[SevenNet-0+D3(BJ) (machine-learned potential)] ClH₃O (R3m): formation energy = -1.01 eV atom⁻¹